DFT results

At the r²SCAN level, the (100) surface of Pt5AlP [P4/mmm] (ending in Pt2Al over Pt3P) shows a workfunction of 4.85 eV.
At the r²SCAN level, C on Si's site next to Ga on Si's site in 4H-SiC [P63mc] shows a pairing energy for (C(Si)–Ga(Si))^0 from C(Si)^0 + Ga(Si)^0 (> 0 is attractive) of 0.17 eV and a pairing energy for (C(Si)–Ga(Si))^- from C(Si)^0 + Ga(Si)^- (> 0 is attractive) of 0.06 eV.
At the r²SCAN level, a random alloy of Sc0.877In0.123N [Fm-3m] shows a volume per atom of 11.5 A^3/atom.
According to HSE06, Ca on Ga's site next to interstitial F in wurtzite GaN [P63mc] (remark: Ca_Ga–F_i(0) can rearrange into a lower defect; Ca_Ga–F_i can rearrange into a lower defect; another spin is within 0.1 eV) has a total magnetisation (charge state 0) of 2 μB.
At the r2SCAN+rVV10 with HSE06 band edges level, an interstitial H atom (H(i)) in monoclinic Ba3I2S4 [C2/c] (in the growth that favours it most) shows a formation energy (charge +1, Fermi level at VBM) of 0.22 eV, a formation energy (charge 0, Fermi level at VBM) of 1.56 eV and a formation energy (charge -1, Fermi level at VBM) of 2.58 eV.
At the HSE06 level, the (100) surface of Zn2Si2As3P [C2] (ending in half a plane of As over ZnSi, from the bulk band edges) shows an E_vac − E_VBM of 5.72 eV.
At the r2SCAN with HSE06 band edges level, a missing Ag atom (v(Ag)) in orthorhombic AgAuBa4O6 [Cmcm] (remark: further charges may be stable) shows an acceptor ionization energy (0/-) of 0.61 eV and a trap depth Ec − Et (0/-) of 2.45 eV.
According to r²SCAN, the (100) face of cubic Ba2O6TaZr [Fm-3m] (terminated by Ba2O2 over ZrTaO4 and, on the other side, terminated by ZrTaO4 over Ba2O2) has an average surface formation energy of 1.23 J/m2 and a mean direction-averaged surface stress (tensile positive) of 2.3 N/m.
At the r2SCAN+rVV10 with HSE06 band edges level, a Mg substitutional on Sn (Mg(Sn)) in alpha-tin(II) selenide [Pnma] (in the growth that favours it most) shows a formation energy (charge 0, Fermi level at VBM) of 0.92 eV.
According to r2SCAN+U+rVV10, monoclinic Br6SnV2 [C2/m] has an E_exf per unit area of 11.5 meV/Å², an energy per atom required to isolate a layer from the bulk of 52 meV atom⁻¹ and an exfoliation energy relative to a lower-energy bulk stacking of 12.7 meV/Å².
At the r²SCAN level, the (112) surface of ThIr2Si2 [P4/nmm] (ending in IrSi over Th2Ir2Si2) shows a half the trace of the surface stress tensor (tensile positive) of 1.5 N/m.
At the r²SCAN level, a complex of a Si substitutional on Ga and a Si substitutional on Ga (Si(Ga)–Si(Ga)) in cubic gallium(III) phosphide shows a pairing energy for (Si(Ga)–Si(Ga))^2+ from Si(Ga)^+ + Si(Ga)^+ (> 0 is attractive) of -0.36 eV.
At the r²SCAN level, the (0001) surface of alpha-AlF3 [R-3c] (ending in half a plane of F over Al) shows a filled surface-state position with respect to the VB maximum of 2.67 eV and a half the trace of the surface stress tensor (tensile positive) of -0.3 N/m.
According to r²SCAN, the (10-1) face of monoclinic BiCaO3 [P21/c] (terminated by O over O and O) has a vertical relaxation of surface oxygen (negative towards the centre of the slab) of -0.41 Å.
According to r2SCAN+rVV10, the (110) surface of KAlTe2 [I4/mcm] (ending in half a plane of K over Te, from the bulk band edges) has an E_vac − E_VBM of 3.42 eV.
At the r2SCAN with HSE06 band edges level, Cd vacancy in Cu2CdSiSe2S2 [C2] (remark: further charges may be stable) shows a N_unpaired (q = -1) of 1 and a N_unpaired (q = -2) of 0.00.